Formula, Theory, Remark, Result
aqueous half-reaction [SnCl4(OH)2]²⁻ + 2 H⁺ + 2 e⁻ ⇌ [SnCl4]²⁻ + 2 H2O, ωB97M-V/SMD//B3LYP-D4 with 12 explicit outer waters plus a DLPNO-CCSD(T) correction found without them, the method's mean absolute error on like measurements is 0.09 V; a species may have a lower form, standard reduction potential vs SHE 0.22 V
the gas-phase reaction BEtCl2 → BEtCl + Cl, a collision-limit estimate on ωB97M(2)//PBE0-D3(BJ), not checked against measurements, log10 of an upper bound on the high-pressure rate constant in s⁻¹ (200 °C) -39.2; log10 of an upper bound on the high-pressure rate constant in s⁻¹ (300 °C) -29.3; log10 of an upper bound on the high-pressure rate constant in s⁻¹ (400 °C) -22.4